Calculated properties

[TASK] Ag3TeSe3Br [R3m]: harmonic mean of the directional hole effective masses = 0.863 m_0
[PBEsol] Al₅In₂As₆P [R3m]: harmonic mean of the directional hole effective masses = 0.240 m_0